LDA gives a neutral Br-on-I antisite in LaIBr (P-6m2) (24-atom cell, from the pure elements) (remark: doubtful: it includes the strain energy of another functional's geometry) a formation energy of -0.41 eV.
r2SCAN predicts that a neutral O vacancy (site 2 of 8) in HfTi3O8 (Pm) (24-atom cell, from the pure elements) (remark: doubtful: it includes the strain energy of another functional's geometry) has a formation energy of 6.59 eV.
PBEsol gives a neutral vacancy on the Nb sublattice in Nb2CAs MAX phase (P63/mmc, no. 194) (32-atom cell, from the pure elements) a formation energy of 3.46 eV.
PBEsol gives neutral interstitial H in low cristobalite (silica) (24-atom cell, Si-rich) a formation energy of 2.40 eV.
LDA predicts that a neutral vacancy on the Al sublattice (site 2 of 3) in monoclinic ZrAl3 (zirconium trialuminide) (C2/m, no. 12) (32-atom cell, Al-rich) (remark: doubtful: it includes the strain energy of another functional's geometry) has a formation energy of 2.48 eV.
r2SCAN gives a neutral Cr-on-Ta antisite in CrTaS4 (P-6m2) (24-atom cell, from the pure elements) (remark: doubtful: it includes the strain energy of another functional's geometry) a formation energy of 0.79 eV.
PBE predicts that a neutral vacancy on the Ge sublattice (site 2 of 2) in tetragonal HfZrGe2O8 (I-4, no. 82) (24-atom cell, from the pure elements) has a formation energy of 11.42 eV.
MACE-MPA-0+D3(BJ) (machine-learned potential) gives a neutral vacancy on the Ru sublattice in hexagonal KBa3Ru2O9 (P63/mmc, no. 194) (30-atom cell, from the pure elements) a formation energy of 7.74 eV.
PBEsol predicts that a neutral vacancy on the Al sublattice (site 3 of 4) in monoclinic KLaAl8 (C2/m, no. 12) (30-atom cell, from the pure elements) (remark: doubtful: it includes the strain energy of another functional's geometry) has a formation energy of 0.90 eV.
PET-OMAD-S (machine-learned potential) predicts that a neutral C vacancy in TiHfCN (R-3m) (32-atom cell, from the pure elements) has a formation energy of 1.59 eV.
PBEsol gives a neutral vacancy on the Si sublattice (site 1 of 2) in tetragonal HfZrSi2O8 (I-4m2, no. 119) (36-atom cell, from the pure elements) a formation energy of 15.24 eV.
SevenNet-0 (machine-learned potential) gives a neutral vacancy on the Si sublattice (site 5 of 5) in monoclinic GeSi5N8 (Pm, no. 6) (28-atom cell, from the pure elements) a formation energy of 10.93 eV.
SevenNet-0 (machine-learned potential) gives a neutral vacancy on the Hf sublattice in trigonal HfTaNbC3 (P3m1, no. 156) (24-atom cell, from the pure elements) a formation energy of 5.32 eV.
PBE gives a neutral Cu-on-In antisite defect (site 2 of 2) in tetragonal LiCuIn2Se4 (I-4, no. 82) (32-atom cell, from the pure elements) a formation energy of 1.76 eV.
PET-OMat-S (machine-learned potential) gives neutral interstitial H in tetragonal LiSb (P4/mmm, no. 123) (32-atom cell, Li-rich) a formation energy of 0.74 eV.
PBEsol gives a neutral vacancy on the Ca sublattice in orthorhombic CaHg (Cmmm, no. 65) (under +1% of biaxial strain in the (110) plane, 32-atom cell, Hg-rich) a formation energy of 0.96 eV.